Calculated properties

When TaLi₂O₃ (#2) is calculated with DFT (r2SCAN), the heat of formation is -2.60 eV per atom.
We ran DFT (r2SCAN) on Ru₂SrSi (#51) and found that its heat of formation is -0.12 eV per atom.
We ran r²SCAN+rVV10 on Cd₃SeS₂ (#36) and found that its heat of formation is -0.76 eV per atom.
When TaHf₇Mg₃Na₃N₁₄ (#146) is calculated with DFT (r2SCAN), the heat of formation is -1.54 eV per atom.
When MoIn₂O₆ (#13) is calculated with r²SCAN+rVV10, the heat of formation is -2.00 eV per atom.
When double perovskite MoMnSr₂O₆ (#14) is calculated with DFT (r2SCAN), the heat of formation is -2.68 eV per atom.
We ran r²SCAN+rVV10 on CuCoAuSe3 (R3m) and found that its heat of formation is -0.20 eV per atom.
When AgBa₂O₃ (#71) (treated as non-magnetic) is calculated with DFT (r2SCAN), the heat of formation is -2.04 eV per atom.
We ran DFT (r2SCAN) on AlGa₂InO₆ (#193) and found that its heat of formation is -2.15 eV per atom.
We ran DFT (r2SCAN) on Mg5O3 (R3m) and found that its heat of formation is -2.18 eV per atom.
When BaLa2Ga2As4 (C2/c) is calculated with DFT (r2SCAN), the heat of formation is -1.17 eV per atom.
We ran DFT (r2SCAN) on Fe₂NbLiP₂ (#99) and found that its heat of formation is -0.62 eV per atom.
We ran r²SCAN+rVV10 on MnKSb (#129) and found that its heat of formation is -0.54 eV per atom.
We ran r²SCAN+U on CaNiScO4 (P21/c) and found that its heat of formation is -2.67 eV per atom.
We ran r²SCAN+rVV10 on BeHgCu₂O₅ (#3) and found that its heat of formation is -1.07 eV per atom.
We ran r²SCAN+rVV10 on GeTe (Cmcm) and found that its heat of formation is -0.01 eV per atom. When GeTe (R3m) is measured, the formation enthalpy is -33.5 kJ/mol, or -0.174 eV/atom.